Simulation summary

With rev-vdW-DF2 on r2SCAN+rVV10 geometries, we obtain for the reaction Ge-S + HBr → Ge-Br + H-S of one molecule with one Ge-S bond in amorphous GeS2 network (at one 2.35 Å bond picked for a low transition state, with the attacked Ge bonded to 2 S, and the leaving S to 2 Ge at an angle of 83° to the bond) (remark: not checked against measurements; a learned potential made the glass) a pre-reaction complex (PRC) formation energy from the free gas molecule and the empty glass host of -0.19 eV.